Simulation summary

Q: What does DFT (PBE) give for cubic B1 Sb1 (space group F-43m, No. 216)?
A: The calculated direct gap E_g,dir is 2.509 eV.

Q: What does hybrid DFT (HSE06) give for rock-salt BeSe?
A: The calculated direct gap E_g,dir is 4.113 eV.
In experiments on BeSe (zincblende, F-43m), the smallest direct gap is 5.5 eV (direct gap at zone centre).

Q: What does LAK give for moschelite (HgI)?
A: The calculated direct gap E_g,dir is 2.238 eV.

Task: estimate the HSE06@PBE result for monoclinic Ge1 Si1 (space group Cm, No. 8) ((001)-plane biaxial strain: +0.8%).
Answer: calculated direct gap E_g,dir 1.147 eV

Q: What does DFT (PBE) give for tetragonal Ag2 Ca1 Ge1 O4 (space group I-42m, No. 121) (under uniaxial strain of +2.4% in the [100] direction, other dimensions fixed)?
A: The calculated direct gap E_g,dir is 0.448 eV.

Task: estimate the DFT (PBE) result for perovskite YScO3.
Answer: calculated direct gap E_g,dir 4.449 eV

Q: What does HSE06@PBE give for MgSnO3 (space group C2/m)?
A: The calculated direct gap E_g,dir is 3.427 eV.

Q: What does GW (G0W0@LDA) give for rhombohedral Ag1 Cu3 O2 (space group R-3m, No. 166)?
A: The calculated direct gap E_g,dir is 1.465 eV.